Computed values

Task: estimate the r²SCAN result for Co hopping between interstitial positions in tantalum(III) nitride (space group P-62m).
Answer: Bader charge on Co in the most stable configuration -0.49 e, μ(Co) in the lowest-energy state 0 μ_B, ΔV_rel (ground state) 12.7 Å3, minimum Co-N distance in the ground state 1.91 angstrom and minimum Co-Ta distance in the ground state 2.12 angstrom

Q: What does r2SCAN + T-matrix and Boltzmann transport give for an Au interstitial defect in 4H-carborundum (4H polytype, charge +1, no free-carrier scattering, 1e20 defects/cm³, 300 K, relaxation-time approximation) (remark: this method missed its lab check on dopants that give free carriers; the defect's scattering is probably a little low; rough, as a distortion around the defect is nearly unstable; its structure depends on the supercell's size)?
A: The cut-off frequency below which phonon modes account for 50% of the lattice heat conduction is 6.1 THz and the phonon mean free path ℓ at which the normalised accumulated κ is 50% is 79 nm.

Q: What does r²SCAN give for Ir on the Si site in zinc-blende Si0.5Ge0.5 (an ordered alloy, charge -1) (remark: such values missed their lab check; metastable, as the same atoms form a lower defect; the ground state's spin is unsure; one k-point can split like atoms by about 0.3 eV)?
A: The initial-state Ge 2p core-level binding-energy shift relative to the perfect crystal (single atom 2.4 Å from the defect center, lower value of the 2 inequivalent sites at that distance) is -1.05 eV and the initial-state ΔEB(Ge 2p) w.r.t. perfect crystal (avg. of 3 atoms at r = 2.4 Å from defect center, higher-valued of 2 site types at this r) is -0.46 eV.

Task: estimate the r²SCAN result for a suspended (0001)-oriented film, 2.99 nm in thickness, of Al3Cu2 (space group P-3m1) (30 atomic layers, both faces Al-terminated and cut 0.95 Å above the next Cu layer, 300 K, current along [11-20]) (remark: not checked against measurements; magnetic here, unlike the bulk, perhaps spuriously; another spin state competes).
Answer: ballistic conductance per unit width for a Fermi level shift of -0.2 eV 22.3 G₀/nm, ballistic conductance per unit width for a Fermi level shift of -0.1 eV 22.1 G₀/nm, ballistic conductance per unit width for a Fermi level shift of +0.1 eV 19.8 G₀/nm and ballistic conductance per unit width for a Fermi level shift of +0.2 eV 19.0 G₀/nm

Task: estimate the LAK on r2SCAN geometries result for an O atom (bonded to 1 Ga and 2 Zn; 3.35 Å from the defect) at interstitial H (charge -1; as H on metal; nearest metals Zn at 1.6 Å, Zn at 2.0 Å, Zn at 3.2 Å, Ga at 3.2 Å and Zn at 3.5 Å) in amorphous Ga-Zn oxide (Ga:Zn = 1:1) (remark: such values missed their lab check; a learned potential made the glass; usually not the lowest form at this charge; the sign means little, as η is near 1).
Answer: ¹⁷O QCC (C_Q) -2.70 MHz

Task: estimate the r2SCAN+rVV10 result for m-ZrO2 (P21/c) with 1.56% Se on the anion sublattice (stress-free, Zr32O63Se cell) (remark: not checked against measurements).
Answer: calculated band gap (counting any defect levels) 3.06 eV

Q: What does ωB97M-V/SMD//B3LYP-D4 give for aqueous-phase Si-N cleavage by HF + H3PO4 in Si(NH2)3-N(SiH3)2 (SiN cluster model) (3 further explicit waters, etchant at 1 mol/L, its parts already together, associative path) (remark: this method missed its lab check; no saddle was found, so a constrained structure stands in for it)?
A: The Gibbs energy of the fifth transition state relative to the separated reactants (Si-O forms, 25 °C) is -35.5 kJ/mol.

Task: estimate the r²SCAN result for Si-site Al at the commensurate tetragonal WSi2(110)/TiN(111) heterointerface, Ti-terminated on the TiN side (one solute atom per 0.71 nm², matched at 4:9 surface cells, rotated by 0.2°, TiN strained by 1.2% and 0.4%) (remark: not checked against measurements; an idealized interface, with no sites tried inside the TiN; the conductor would break within itself first).
Answer: free surface segregation energy, bulk WSi2 substitutional site → WSi2 fracture surface (negative when surface-bound) -0.10 eV

Task: estimate the r²SCAN result for sigma-5 (310)[001] symmetric tilt grain boundary in fcc Cu with Re impurity (most stable site, one solute atom per 0.81 nm²).
Answer: solute-to-nearest-Cu distance for the Re solute 2.61 angstrom, atoms-in-molecules (AIM) charge of the Re solute atom 0.11 e, Hirshfeld-projected local moment on the Re impurity atom 0.65 μ_B and Voronoi volume of the Re solute 14.2 Å3

Task: estimate the r²SCAN result for a Zn atom (bonded to 5 O; to 4 O without the defect; 3.86 Å from the defect) at interstitial H (charge -1; as H on metal; nearest metals Zn at 1.7 Å, In at 1.9 Å, In at 2.8 Å, Zn at 2.8 Å and Zn at 2.9 Å) in indium zinc oxide (amorphous, 1 In per 5 Zn) (remark: such values missed their lab check; a learned potential made the glass; usually not the lowest form at this charge).
Answer: nuclear quadrupole coupling constant C_Q of ⁶⁷Zn -10.9 MHz and electric-field-gradient (EFG) asymmetry η 0.80

Q: What does r²SCAN give for an O atom (bonded to 3 In and 1 Ga; 2.18 Å from the defect) at an O vacancy (charge +2; the missing O was bonded to 3 In and 1 Ga; nearest metals In at 2.0 Å, In at 2.1 Å, Ga at 2.3 Å, In at 2.5 Å and Ga at 3.3 Å) in indium gallium oxide (amorphous, 1 In per 1 Ga) (remark: such values missed their lab check; a learned potential made the glass)?
A: The ¹⁷O QCC (C_Q) is 2.89 MHz and the electric-field-gradient (EFG) asymmetry η is 0.65.

Task: estimate the HSE06 (partly with r2SCAN force constants) + T-matrix result for Sb on Al's site in wurtzite AlN (space group P63mc) (charge +2) (remark: not checked against measurements; the defect's scattering is probably a little low; a charged defect's resonance can depend on the cell's size).
Answer: minimum resonant phonon-scattering frequency, sharp or broad, from the phase shifts δ(ω) 4.4 THz

Q: What does r2SCAN+rVV10 give for Al(111) with 1/4 ML of substitutional Zr in the topmost layer (remark: the added element's arrangement is assumed)?
A: The work function Φ is 4.25 eV.

Q: What does rev-vdW-DF2 give for the reaction Ni(CH2CHCH2)(Cp)* → Ni(Cp)* + CH2CHCH2* on Ni-terminated δ-Ni2Si(100) (axes b < a < c) precovered with 5.7 CH3 per nm² (1.05 nm² cell) (remark: this method missed its lab check on clean surfaces' barriers; the layer rearranges into a higher form than its reference, and a lower one may exist)?
A: The activation energy from the adsorbed reactant is 1.31 eV and the transition-state energy referenced to the vapour-phase reactant is 0.67 eV.

Task: estimate the r²SCAN result for vacancy-mediated Pd diffusion in divanadium nitride (space group P-31m) (on V's site, paired with a vacancy of V) (remark: not checked against measurements; activation energies built on it missed their lab check).
Answer: migration barrier in all three dimensions 2.73 eV and highest transition-state energy among the impurity hops, referenced to the ground-state impurity–vacancy complex 0.90 eV

Q: What does r²SCAN give for Sr on the Zr site in ordered Hf0.5Zr0.5O2 (space group Cmmm)?
A: The shortest Sr–O bond length, q = -1 is 2.30 angstrom and the displacement of Sr from the lattice site in charge state -1 is 0.09 angstrom.

Q: What does r2SCAN+rVV10 give for magnesium-doped HfO2, antipolar orthorhombic phase (Pbca), 6.25% of cation sites doped, 3.12% of oxygen sites vacant as compensation (clamped to the polar phase's (001) plane at -2% biaxial strain, in its own lowest orientation, one quasi-random Hf30Mg2O62 cell) (remark: not checked against measurements)?
A: The energy relative to the polar orthorhombic Pca2_1 film is -45.5 meV per formula unit.

Q: What does HSE06 on r2SCAN geometries give for an O atom (bonded to 2 Ga and 1 Zn; 2.02 Å from the defect) at interstitial H (charge +1; as a hydroxyl; nearest metals In at 2.6 Å, Zn at 2.7 Å, In at 2.8 Å, In at 2.8 Å and Ga at 2.9 Å) in non-crystalline In–Ga–Zn oxide with [In]:[Ga]:[Zn] = 5:1:6 (remark: such values missed their lab check; a learned potential made the glass)?
A: The ¹⁷O QCC (C_Q) is 4.70 MHz.

Q: What does r2SCAN+rVV10 give for the band of the symmetric C-H stretch of CH3 bonded to N (the higher in wavenumber of 2 such; 2 modes per cell) at the reacting site after the step SiMe2(NMe2)2 → SiMe2(NMe2)* + NMe2* on bare monoclinic HfO2(-111) (1.3 nm² cell) (remark: not checked against measurements; the product may have lower forms)?
A: The infrared band strength per cell for out-of-plane polarisation is 31 km/mol.

Q: What does r2SCAN+rVV10 on r2SCAN geometries give for cleavage through a sheet of Al on Ru sites in the (0001) plane of Ru (space group P63/mmc) (15.79 Al per nm² or 1 per primitive cell of the plane, neutral cell, cut between atomic planes 2.13 Å apart) (remark: not checked against measurements)?
A: The W_sep(with Al) − W_sep(pure) per Al atom for rigid cleavage is -0.35 eV, the critical stress σc for rigid cleavage, estimated at the r²SCAN peak-stress opening is 39.8 GPa and the relative shift of the maximum traction from the pure-crystal value, estimated at the opening of maximum traction in r2SCAN is -3.1 %.

Task: estimate the B3LYP-D4/C-PCM result for Mo-O bond breaking by OH⁻(aq) in MoO3 modeled as a MoO2(OH)-OMoO2OH cluster (3 further explicit waters, etchant at 1 mol/L, hydrolysis) (remark: this method missed its lab check; the metal has fewer neighbors than in many solids, so may react far more easily than its film; the metal may hold too few waters; ωB97M-V's barriers on metals are below measured ones; forms with a further bridge, which can be much lower, were left out).
Answer: free energy rise between the two structures that determine the ωB97M-V barrier (25 °C) 24.9 kJ mol⁻¹

Q: What does r²SCAN give for the (100) surface of TiAl (space group P4/mmm) (L10 structure, 15.9 Å slab, relaxed in the 1×1 cell, cut between atomic planes 1.99 Å apart, with Ti and Al outermost on both sides) (remark: r2SCAN probably overstates the clean faces' magnetism)?
A: The work function Φ is 4.00 eV.

Task: estimate the G0W0@ωB97X-D3(BJ)//ωB97X-D3(BJ) result for gaseous V(iPr)Cl3 (name: trichloro(isopropyl)vanadium) (remark: not checked against measurements).
Answer: ionisation energy of occupied level 13, counted from the highest, degenerate levels grouped 13.5 eV, ionisation energy of occupied level 14, counted from the highest, degenerate levels grouped 13.5 eV, ionisation energy of occupied level 15, counted from the highest, degenerate levels grouped 14.4 eV, ionisation energy of occupied level 16, counted from the highest, degenerate levels grouped 14.8 eV, ionisation energy of occupied level 17, counted from the highest, degenerate levels grouped 14.9 eV and ionisation energy of occupied level 18, counted from the highest, degenerate levels grouped 15.7 eV

Task: estimate the HISS result for V_O plus 2 N replacing 2 neighboring O, near the a-SiO2/a-InGaZnO4 heterointerface (1.6 Å into the amorphous SiO2 from interface 1) (remark: one site in one model; includes a wider rearrangement of the stack; not checked against measurements).
Answer: energy of the passivating reaction with atom exchange against N2 and O2 molecules (negative when exothermic), Fermi level mid-gap in amorphous InGaZnO4 8.67 eV

Task: estimate the LAK on r2SCAN geometries result for a Ga atom (neighbours O at 1.84, 1.86, 1.91 and 1.94 Å; nearest metal Ga at 2.81 Å; 4.01 Å from the defect) at an O vacancy with two H 3.0 Å away (charge +1; as H2; the missing O was bonded to 1 Ga and 2 Zn; the metals nearest to the vacant site are Ga at 1.8 Å, Zn at 2.6 Å, Zn at 2.8 Å, In at 3.1 Å and Ga at 3.7 Å) in amorphous InGaZnO4 of low density (4.75 g/cm³) (remark: a learned potential made the glass; the structure isn't a minimum in HSE06; this form is never the stable one in HSE06).
Answer: s contribution to the local spin moment in the PAW sphere 0.001 electrons, α minus β p-electron population in the atom's PAW sphere -0.001 electrons and d contribution to the atomic spin moment inside the PAW sphere 0.002 electrons

Task: estimate the GGA-PBEsol result for polar orthorhombic (Pca21) Hf0.5Zr0.5O2 (clamped to the polar phase's (101) plane at -1% biaxial strain, in its own lowest orientation, one quasi-random Hf16Zr16O64 cell) (remark: not checked against measurements).
Answer: pseudocubic short-axis length 4.984 angstrom, middle pseudocubic lattice parameter 5.052 angstrom and largest of the three pseudocubic cell lengths 5.241 angstrom

Task: estimate the DD-PBE0 result for F_O in amorphous Ga-Zn oxide (Ga:Zn = 1:2) (at an O site originally bonded to Zn at 1.95 Å, Zn at 1.97 Å, Zn at 2.00 Å, Zn at 2.02 Å) (remark: a learned potential made the glass; not checked against measurements; one site in one model; includes a lasting rearrangement of the glass).
Answer: Fermi level, counted upwards from the conduction band minimum, at which the ion takes two electrons and parts into a neutral O vacancy and a distant ion (charge +1) 0.40 eV

Q: What does HSE06 on r2SCAN geometries give for an O atom (bonded to 1 Ga and 3 Zn; 3.04 Å from the defect) at an O vacancy holding two H (charge 0; as two H on metals; the missing O was bonded to 4 Zn; nearest metals Zn at 1.8 Å, Zn at 2.1 Å, Zn at 2.4 Å, Zn at 2.8 Å and Ga at 3.4 Å) in non-crystalline In–Ga–Zn oxide with [In]:[Ga]:[Zn] = 1:3:6 (remark: such values missed their lab check; a learned potential made the glass)?
A: The ¹⁷O QCC (C_Q) is 4.15 MHz.

Q: What does r²SCAN give for S hopping between interstitial positions in sinoite (disilicon dinitride oxide) (path: the lowest for long-range travel along one line, charge -2) (remark: not checked against measurements)?
A: The minimum eigenvalue of ΔPij = Pij(saddle) − ⟨Pij(ground state)⟩, averaged over orientations, P being the elastic dipole tensor (positive for expansion) is -6.0 eV, the middle eigenvalue of ΔP = P_saddle − ⟨P_ground state⟩, with ⟨ ⟩ the average over orientations (positive for lattice expansion) is 1.9 eV and the maximum eigenvalue of the elastic dipole difference P_saddle − ⟨Pgs⟩, with ⟨ ⟩ the average over orientations (positive = expansive) is 5.0 eV.

Q: What does r2SCAN with HSE06 band edges give for Br on the As site in CuAu-I Ga0.5Al0.5As (an ordered alloy)?
A: The highest stable charge q is 2 e and the lowest stable net charge is 0.00 e.

Task: estimate the optB88-vdW//rev-vdW-DF2 result for CH3CH(CH2)CH3* dissociation to CH3C(CH2)CH3* + H* on the RuAl(110) surface exposing both Al and Ru (remark: not checked against measurements).
Answer: ΔEr (each adsorbed species calculated separately) -0.42 eV

Q: What does LC-ωPBE give for near-interface regular Si–O bond, a-Al2O3 on a-SiO2 (0.4 Å into the amorphous Al2O3 from interface 1, total charge 0, reaction: among the atoms of Si-O + a free H atom, a step that breaks Al-O, Al-O and Al-O and forms Al-O and O-H) (remark: one path at one site in one model; not checked against measurements)?
A: The initial-state energy vs. neutral site plus a gas-phase H atom is 0.04 eV and the E_fin relative to the isolated neutral site and a free H atom is 1.19 eV.